Computed values

Within r2SCAN, Cu2SnS2Te in Imm2 is found to have an average volume per atom of 23 Å³ per atom.